Simulation summary

U2Cu4P5 (space group I4/mmm, No. 139)
functional: PET-OMat-S (machine-learned potential)
lowest Γ-point phonon frequency excluding acoustic modes (imaginary reported as negative): 61.32 cm⁻¹

Mn4Pt2ZnCu (space group C222, No. 21)
functional: HSE06
calculated bandgap: 0.00 eV

Sr2SiS4 (space group Ama2)
functional: r2SCAN
enthalpy of formation: -1.81 eV per atom

TaWS4 (space group P-6m2)
functional: LDA
DOS within ~0.2 eV of EF: 0.407 states/eV per atom